monoclinic ordered Ta0.25Nb0.75As0.5P0.5 [Cm] / PBEsol (remark: without LO-TO splitting) / highest optical phonon frequency at Γ: 397 cm^-1
Ga3PAsBi [Imm2] / PET-OMAD-S (machine-learned potential) (remark: without LO-TO splitting) / highest optical phonon frequency at Γ: 317 cm^-1
monoclinic NOCl [P2_1/c], at 4 GPa / r2SCAN+D3(BJ) (remark: without LO-TO splitting) / highest optical phonon frequency at Γ: 2023 cm^-1
cubic Mg2HgPb [Fm-3m] / r²SCAN (remark: without LO-TO splitting) / highest optical phonon frequency at Γ: 157 cm^-1
orthorhombic La2Co2Al [Immm] / r²SCAN (remark: without LO-TO splitting) / highest optical phonon frequency at Γ: 323 cm^-1
rhombohedral Li2SnBr6 [R-3], at 4 GPa / SevenNet-0+D3(BJ) (machine-learned potential) (remark: without LO-TO splitting) / highest optical phonon frequency at Γ: 302 cm^-1
monoclinic Co2NiAl3 [C2/m], -4.5% biaxial strain in the (001) plane, other dimensions held / HSE06 (remark: without LO-TO splitting) / highest optical phonon frequency at Γ: 487 cm^-1
orthorhombic Rb3CuI2 [Immm] / HSE03 (remark: without LO-TO splitting) / highest optical phonon frequency at Γ: 74 cm^-1